CaCdAsH [P63mc] by PBEsol (remark: doubtful) => one-third of the trace of the high-frequency dielectric tensor 9.647, orientationally averaged refractive index in the long-wavelength limit 3.106
BiTeF [P63mc], +2% biaxial strain in the (0001) plane, other dimensions held by r²SCAN+D3(BJ)-ATM => one-third of the trace of the high-frequency dielectric tensor 7.947, orientationally averaged refractive index in the long-wavelength limit 2.819